- alpha-aluminum oxide (R-3c, No. 167), silver at an interstitial site, charge +2, spin 1/2, about Ci symmetry, nucleus: Al with 6 O at 1.79 to 2.10 Å, 2.3 Å from the atom with the most spin, mean of 2 alike: HSE06 ²⁷Al quadrupolar coupling constant -1.02 MHz, ηQ 0.42, ∫(ρ↑ − ρ↓) dV over the atom's Voronoi cell -0.006 electrons, integrated s spin density inside the atomic PAW sphere -0.001 electrons, p contribution to the site's PAW-sphere spin magnetisation -0.002 electrons, integrated d spin density inside the atomic PAW sphere -0.001 electrons
- wurtzite aluminum nitride (P6_3mc, No. 186), rhenium substitutional on aluminum, charge +2, spin 1, about C3v symmetry, nucleus: Al with 4 N at 1.86 to 1.95 Å, 3.19 Å from the atom with the most spin, mean of 6 alike: r²SCAN on HSE06 geometries ²⁷Al quadrupolar coupling constant 7.60 MHz, ∫(ρ↑ − ρ↓) dV over the atom's Voronoi cell 0.011 electrons